Simulation summary

(001) Hf<sub>2</sub>P<sub>3</sub>S surface [P4/nmm] | r²SCAN+rVV10 | specific surface energy: 0.49 J/m²
(20-23) BaGaGe surface [P6<sub>3</sub>/mmc] | r²SCAN+rVV10 | specific surface energy: 0.76 J/m²
(001) WOSe<sub>2</sub> surface [Cmme] | r²SCAN+rVV10 | specific surface energy: 0.08 J/m²
(110) LuPt surface [Pm-3m] | GGA-PBE | specific surface energy: 1.09 J/m²
(10-10) Sr<sub>2</sub>Pt<sub>2</sub>H surface [P-6m2] | r2SCAN meta-GGA | specific surface energy: 0.68 J/m²
(111) L12 Pt<sub>3</sub>Pb surface [Pm-3m] | r²SCAN+rVV10 | specific surface energy: 1.40 J/m²
(110) half-Heusler YPtSb surface | r2SCAN meta-GGA | specific surface energy: 1.24 J/m²
CaThCu2Si2 [P-3m1], (01-12) surface | r2SCAN meta-GGA | specific surface energy: 1.17 J/m²